| Formula | Space group | Case | Theory | Remark | ¹⁷O principal hyperfine coupling constant (smallest in magnitude) [MHz] | Oxygen-17 hyperfine interaction tensor eigenvalue with the middle absolute value [MHz] | ¹⁷O principal hyperfine coupling constant (largest in magnitude) [MHz] | Core-polarisation term of the isotropic ¹⁷O HFCC [MHz] |
|---|---|---|---|---|---|---|---|---|
| alpha-Al2O3 | R-3c | Cl on O's site next to Zr on Al's site, charge +1, spin 1/2, about C1 symmetry, nucleus: O with 3 Al at 1.80 to 1.96 Å and 1 Zr at 2.02 Å, 2.02 Å from the atom with the most spin | HSE | - | 6.38 | 6.49 | -12.0 | 3.25 |
| m-HfO$_{2}$ | - | strontium–vacancy complex (Sr$_\text{Hf}$–V$_\text{O}$), charge +1, spin 1/2, on the O site with 3 Hf at a mean 2.08 Å, about C1 symmetry, nucleus: O with 2 Hf at 2.06 to 2.21 Å and 1 Sr at 2.34 Å, with the most spin | HSE | this charge is never the stable one | 52.2 | 52.4 | -273 | 92.0 |
| monoclinic ZrO$_{2}$ | - | ruthenium-for-zirconium substitution, charge 0, spin 1, about C1 symmetry, nucleus: O with 1 Ru at 1.98 Å and 2 Zr at 2.07 to 2.09 Å, 1.98 Å from the atom with the most spin | HSE | - | 0.61 | 4.30 | -6.66 | 0.14 |